Simulation summary

When Mo3VNb2 [P4/mmm] is calculated with r²SCAN, the E_f is -0.10 eV per atom.
We ran r²SCAN on Ga4Pd [P-421c] and found that its perceptual lightness L* is 88, its CIE a* is 1, its b* (CIELAB color) is 1 and its CIELAB chroma C* is 2.
When Bi5AgS8 [F-43m] is calculated with r²SCAN+rVV10 shifted to the HSE06 gap, the long-wavelength refractive index is 3.13, the electronic contribution to the dielectric constant is 9.78, the index of refraction at 589 nm is 3.76, the energy at which direct absorption first reaches 1 per micrometre is 2.22 eV, the computed blueshift of the absorption onset from the bandgap is 0.14 eV and the energy at which direct absorption first reaches 10 per micrometre is 2.35 eV.
When Ga2Co2La [I4/mmm] is calculated with r²SCAN, the abs(CQ) for Co is 7.62 MHz, the highest Co NQR frequency is 1.63 MHz, the EFG Vzz (Ga) is 4.42 ×10²¹ V/m², the Ga quadrupolar asymmetry parameter ηQ is 0.00, the abs(CQ) for Ga is 18.3 MHz and the highest Ga NQR frequency is 9.14 MHz.